First-principles data

Formula  Symmetry  Method  Result
HfTa₃Co₂  Fmm2, orthorhombic  r²SCAN  formation energy -0.16 eV per atom
LiBaLaSe₃  Cmcm, orthorhombic  r2SCAN+rVV10  quadrupole coupling size (Ba) 21.2 MHz; highest NQR line (Ba) 11.0 MHz; field gradient Vzz (La) 3.07 ×10²¹ V/m²; field gradient's asymmetry (La) 0.39; quadrupole coupling size (La) 15.3 MHz; highest NQR line (La) 3.23 MHz
Ca₂VO₄Br  Pbcm, orthorhombic  r²SCAN  quadrupole coupling size (Br) 49.0 MHz; highest NQR line (Br) 27.7 MHz
Sr2CaAlGe2  Ibam  r²SCAN  electrons per atom (filled shells, Al 3p) 2.1; band centre from the Fermi level (filled shells, Al 3p) -4.43 eV; electrons per atom (filled shells, Ge 4s) 1.6; band centre from the Fermi level (filled shells, Ge 4s) -8.41 eV; electrons per atom (filled shells, Ge 4p) 3.9; band centre from the Fermi level (filled shells, Ge 4p) -2.31 eV
La₅NiAu₂  Pbam, orthorhombic  r²SCAN  volume 29.4 Å³ per atom
NaSbTeS  R3m, rhombohedral  r2SCAN with spin–orbit coupling  r2SCAN gap with the coupling 1.14 eV
Ca3PdP2  Pnma  r²SCAN  hole mass (along b) 0.20 m_e; hole mass (along a) 2.8 m_e; hole mass (along c) 11 m_e
Cs₂Pd₂Au  R-3m, rhombohedral  r2SCAN+rVV10  daylight through a 10 nm film 67 %; width of hyperbolic range 0.00 eV; mean interband ε2 from 800 to 2500 nm 7.8
C₁₅H₁₂Cl₂N₂O₃  Cc, monoclinic  r2SCAN+rVV10  formation energy -0.18 eV per atom
Sr₂Cu₃AgSn₄  P-4m2, tetragonal  r²SCAN  plasma frequency 5.43 eV; rms Fermi velocity 8.31 ×10⁵ m/s; resistivity times mean free path 14.3 ×10⁻¹⁶ Ω m²; lowest plasma frequency 4.71 eV; highest plasma frequency 5.75 eV; resistivity times mean free path along best axis 12.5 ×10⁻¹⁶ Ω m²
Y₃ZnC₃  Pmma, orthorhombic  r2SCAN+rVV10  states at the Fermi level per eV per atom of its element (Y 4d) 0.37; states at the Fermi level per eV per atom of its element (Zn 3d) 0.011; states at the Fermi level per eV per atom of its element (C 2p) 0.13
Y₃Ir₄P₄  Immm, orthorhombic  r²SCAN  resistivity times mean free path along worst axis 89.2 ×10⁻¹⁶ Ω m²
CaYPdZn  Amm2, orthorhombic  r²SCAN  interband ε2 (3 eV) 5.1; interband ε2 (5 eV) 4.5
Mg₃Ag₃Au₂  Pmmm, orthorhombic  r²SCAN  plasma frequency 7.72 eV; rms Fermi velocity 12.1 ×10⁵ m/s; resistivity times mean free path 10.2 ×10⁻¹⁶ Ω m²; lowest plasma frequency 7.60 eV; highest plasma frequency 7.84 eV; resistivity times mean free path along best axis 9.94 ×10⁻¹⁶ Ω m²
Cs₂CuI₂Cl₄  I4/mmm, tetragonal  r2SCAN+rVV10  field gradient Vzz (Cl) 13.4 ×10²¹ V/m²; field gradient's asymmetry (Cl) 0.28; quadrupole coupling size (Cl) 26.5 MHz; highest NQR line (Cl) 13.4 MHz
CuInZrS₃  P2₁/m, monoclinic  r²SCAN  distance to the next valence band 0.00 eV
FrAuH₃  I4/mmm, tetragonal  r²SCAN  distance to the next valence band 0.40 eV
copper ditelluride (CuTe₂)  P-3m1, trigonal  r2SCAN+rVV10  resistivity times mean free path along worst axis 10.4 ×10⁻¹⁶ Ω m²
K₂Zn₂CrSe₄  C2/m, monoclinic  r2SCAN+rVV10  formation energy -1.03 eV per atom
niobium pentafluoride (NbF₅)  Pnma, orthorhombic  r2SCAN with spin–orbit coupling  valence spin splitting 0.00 meV; valence spin splitting coefficient α 0.00 eV Å; conduction spin splitting 0.00 meV; conduction spin splitting coefficient α 0.00 eV Å
Na₂MgRhO₄  P2/m, monoclinic  r²SCAN  wavelength (dip in reflectance) 560 nm; reflectance (dip in reflectance) 13 %
CaPdF₄  P2₁/c, monoclinic  r²SCAN  electrons per atom (filled shells, Pd 4d) 8.3; band centre from the valence band top (filled shells, Pd 4d) -1.62 eV; electrons per atom (filled shells, F 2p) 5.7; band centre from the valence band top (filled shells, F 2p) -3.70 eV
Y₈CoIr₂  C2/m, monoclinic  r²SCAN  elastic constant (C46) 4.4 GPa
Cs₂TcOBr₅  I4mm, tetragonal  r2SCAN+rVV10 shifted to the HSE06 gap  calculated onset above band gap 0.58 eV; onset of direct absorption at 10 per μm 2.91 eV; direct absorption at 589 nm 0.00 per μm; efficiency of an ideal solar cell 0.5 μm thick by direct absorption 11.1 %